Computed values

r2SCAN run on fluorite calcium difluoride, O_F–V_F pair, net charge 0 e finished: Bader charge of Ca (mean over 2 atoms 2.0 Å from the defect's centre) = 1.64 e, Bader charge of F (mean over 4 atoms 2.8 Å from the defect's centre) = -0.85 e, Bader charge of F (mean over 4 atoms 3.2 Å from the defect's centre) = -0.84 e, Bader charge of Ca (mean over 2 atoms 3.2 Å from the defect's centre) = 1.66 e, Bader charge of Ca (mean over 2 atoms 3.4 Å from the defect's centre) = 1.67 e, Bader charge of F (one atom 3.7 Å from the defect's centre) = -0.85 e